Within CCSD(T) with measured sublimation enthalpies and rev-vdW-DF2's formation energy of the solid, the reaction NiCl2(g) + SiH3Cl(g) → NiSi(s) + Cl2(g) + H2(g) + HCl(g) is found to have a reaction enthalpy at 298 K of 0.06 eV.

Within PBEsol + Boltzmann transport with a constant mean free path, Pd5InAs (space group P4/mmm) (r2SCAN structure) (remark: not checked against measurements) is found to have a transverse orbital magnetoresistance Δρ/ρ (averaged over three axes, with field times mean free path at 100 T nm) of 1.3 %, a transverse orbital magnetoresistance Δρ/ρ (averaged over three axes, with field times mean free path at 1000 T nm) of 42 %, a longitudinal orbital magnetoresistance Δρ/ρ (averaged over three axes, with field times mean free path at 100 T nm) of 0.28 % and a longitudinal orbital magnetoresistance Δρ/ρ (averaged over three axes, with field times mean free path at 1000 T nm) of 10 %.

Si–N bond cleavage by aqueous H2PO4⁻ in the silicon nitride cluster model Si(NH2)3-NH2 (3 further explicit waters, etchant at 1 mol/L, associative path) was studied in ωB97M-V/C-PCM//B3LYP-D4 (remark: this method missed its lab check; ωB97M-V's Si-N barriers are far below those from measured etch rates), where its Gibbs energy barrier at 25 °C (largest rise from the reactants or any minimum reached first) equals 47.0 kJ/mol and its log10 of the Eyring rate per bond in s⁻¹ (25 °C, 1 mol/L of etchant) equals 4.6.

on Ru(10-15), the step BHOC(CH3)(CHC(CH3)(O))(a) → acac(a) + BH(a) (acac: acetylacetonate) was studied in harmonic transition-state theory on rev-vdW-DF2 (remark: this method missed its lab check on barriers), where its log10 of the forward rate constant in s⁻¹ (200 °C) equals 7.2, its log10 of the forward rate constant in s⁻¹ (300 °C) equals 8.3, its log10 of the forward rate constant in s⁻¹ (400 °C) equals 9.1 and its log10 of the backward rate constant in s⁻¹ (300 °C, per site at unit coverages) equals 6.4.

BHOCH(CH2N(CH3)2)(CH3) adsorbed on Cu(111) was studied in rev-vdW-DF2, where its shortest bond from adsorbate B to surface Cu equals 2.08 Å, its shortest bond from adsorbate H to surface Cu equals 1.71 Å, its B-H bond length within the adsorbate equals 1.30 Å, its B-O bond length within the adsorbate equals 1.36 Å, its O-C bond length within the adsorbate equals 1.44 Å and its longest C-C bond length within the adsorbate equals 1.54 Å.

Within HSE06 (partly with r²SCAN force constants) + T-matrix and Boltzmann transport, an interstitial H atom in zincblende InP (charge -1, no free-carrier scattering) (remark: the same calculation in r2SCAN missed its lab check on dopants that give free carriers; the defect's scattering is probably a little low; rough, as an atom is too loosely held to be harmonic; rough, as it relaxed to another structure than r2SCAN's; that move may be an artifact of one k-point) is found to have a threshold defect concentration (lowering the lattice thermal conductivity at 300 K by 10%) of 1.6e+18 cm⁻³ and a threshold defect concentration (lowering the lattice thermal conductivity at 300 K by 50%) of 2.8e+19 cm⁻³.

Within rev-vdW-DF2, the band of the Si-O stretch of OH bonded to Si (mixed with the motion of the slab's own bonds; the lower in wavenumber of 2 such; one mode per cell) at the reacting site before the step O-H* + O-Hf(C5H5)(NMe2)2* → (O)2Hf(C5H5)(NMe2)* + HNMe2 (earlier: HfCp(NMe2)3 binds at O-H and loses NMe2 as HNMe2) on amorphous SiO2 with 4.1 OH per nm² (1.5 nm² cell) (remark: not checked against measurements; one small patch, and a learned potential made the glass) is found to have an infrared intensity (per cell, field normal to the surface) of 1.2 km/mol.

Within scalar-relativistic r²SCAN, an isolated neutral P–Ba atom pair (lowest electronic state found, classical scattering by the repulsive part of the potential, Ba striking P at rest, by laboratory energy) (remark: not checked against measurements) is found to have a nuclear stopping cross section (at 543 eV) of 768 eV Å², a nuclear stopping cross section (at 1630 eV) of 1340 eV Å², a nuclear stopping cross section (at 5434 eV) of 2170 eV Å² and a nuclear stopping cross section (at 16301 eV) of 3100 eV Å².

The ligand transfer F* + AlCl(CH3)2 → CH3* + AlFCl(CH3), which hands CH3 to a top In atom (originally bonded to 3 O and 3 F) on In2O3(111) (bixbyite, Ia-3, fluorinated surface, 3.4 F/nm²) (1.78 nm² cell) was studied in rev-vdW-DF2//r²SCAN+rVV10 (remark: r2SCAN+rVV10 missed its lab check on barriers; a higher saddle may lie on the way; the barrier may be largely the molecule's release from another site), where its activation barrier (from the adsorbed state) equals 1.60 eV, its transition-state energy (relative to the separated reactants) equals -0.37 eV, its reverse barrier (from the adsorbed products) equals 2.25 eV and its overall barrier (largest rise from any state to a later one, desorption included) equals 2.58 eV.

Within r2SCAN, delta-ZrH2 (space group Fm-3m) (r2SCAN structure) (remark: the lattice has imaginary phonons at 295 K in one or more functionals) is found to have a product ρλ of resistivity and mean free path (constant mean free path) of 13.5 ×10⁻¹⁶ Ω m².

the gas-phase reaction WOCl4(PMe3) → WOCl4 + PMe3 was studied in CCSD(T)//PBE0-D3(BJ), where its bond dissociation enthalpy at 298 K equals 105.2 kJ/mol.

Within transition-state theory on ωB97M-V//r²SCAN+rVV10, the reaction O-H* + HfCp(NMe2)3 → O-Hf(C5H5)(NMe2)2* + HNMe2 (HfCp(NMe2)3 = (cyclopentadienyl)tris(dimethylamido)hafnium) at a full inhibitor layer of (dimethylamino)trimethylsilane (bound by SiMe3(NMe2) + H* → SiC3H9* + C2H7N; 2.5 per nm²), less one molecule per cell, on amorphous HfO2 with 6.7 OH per nm² (1.19 nm² cell, gas at 10 Pa) (remark: not checked against measurements; one patch of a glass that a learned potential made; with estimated vibrations) is found to have a log10 of the net rate per site in s⁻¹, ignoring competing reactions (150 °C) of -0.6, a log10 of the net rate per site in s⁻¹, ignoring competing reactions (250 °C) of -1.8 and a log10 of the net rate per site in s⁻¹, ignoring competing reactions (350 °C) of -2.7.

the gas-phase dissociative electron attachment e⁻ + MnF2 → MnF⁻ + F was studied in CCSD(T)//ωB97X-D3(BJ) (remark: not checked against measurements), where its thermochemical threshold energy at 0 K equals 4.38 eV.

A Si dangling bond (backed by three Si, a centre of the Pb family) near the interface of SiO2 layer on Si0.75Ge0.25(110) strained to match silicon in-plane (0.9 Å into the Si0.75Ge0.25 from interface 1, total charge 0, reaction: Si• + H2 → Si-H + H) was studied in HISS + transition-state theory with a kT/h prefactor (remark: one path at one site in one model; the released atom ends up bonded, not free; the reactants have a lower arrangement; the same calculation in HSE06 missed its lab check), where its log10 of the zero-point-corrected forward rate per second (at 125 °C) equals 0.5 and its log10 of the zero-point-corrected forward rate per second (at 400 °C) equals 5.8.

The solute element Cd at the (100)-oriented free surface of cubic Ni (space group Fm-3m) (unreconstructed, with the step along [011], on the vicinal (9 -1 1) surface with terraces 11.0 Å wide, one Cd per 7.3 Å of step, with Cd in place of a step-edge Ni atom) was studied in r²SCAN+rVV10 on rescaled PBEsol geometries, where its magnetic moment of Cd equals 0.0 μB.

Within rev-vdW-DF2, adsorbed CHCOH on Co(0001) (remark: this method missed its lab check on binding energies) is found to have a harmonic free energy of adsorption at 10 Pa (200 °C) of -1.96 eV, a harmonic free energy of adsorption at 10 Pa (300 °C) of -1.69 eV and a harmonic free energy of adsorption at 10 Pa (400 °C) of -1.41 eV.